Calculated properties

Calculations on Y2Ni3Si5 [Ibam, orthorhombic] with r2SCAN yield a formation energy from the elements of -0.81 eV/atom.
Calculations on TiV2C3 [P6_3/mmc, hexagonal] with r2SCAN yield a volume per atom of 9.4 Å^3/atom.
With r2SCAN, we obtain for Cu3Au2O6 [C2, monoclinic] a volumetric mass density of 8.22 g/cm³, an energy above the convex hull of competing phases of 34 meV per atom and a cohesive energy (E_coh) of 3.70 eV/atom.
With r2SCAN, we obtain for EuAl3 [Pm-3m, cubic] a bulk elastic modulus of 64 GPa.